First-principles data

At the r²SCAN+U+rVV10 fit to orders, mean field level, CrVO4 (chromium vanadate) [Cc] shows a mean-field Curie temperature by the fit to orders of 103 K.
According to r2SCAN meta-GGA, Nb5Se2 [I4/mmm] has a net magnetic moment of 0.00 μB per atom.
According to DFT (PBE), Ag3CrClO4 [P4/nmm] has a net magnetic moment of 0.00 μB per atom.
According to r²SCAN+D3, Mg(OH)2·H2O [P1] has a calculated band gap of 4.78 eV.